First-principles data

1. hexagonal tantalum disilicide: r2SCAN + SOC + Boltzmann transport (remark: the same calculation in r2SCAN missed its lab check) electron-phonon resistivity at 373 K along [100] 52.2 uOhm cm, ρph along the c axis at 373 K 28.8 uOhm cm, phonon-limited electrical resistivity at 373 K, averaged over directions 41.1 uOhm cm
2. YAu₂Si₂ (space group I4/mmm): r2SCAN + SOC + Boltzmann transport (remark: the same calculation in r2SCAN missed its lab check) electron-phonon resistivity at 373 K along [100] 26.7 uOhm cm, ρph along the c axis at 373 K 25.2 uOhm cm, phonon-limited electrical resistivity at 373 K, averaged over directions 26.2 uOhm cm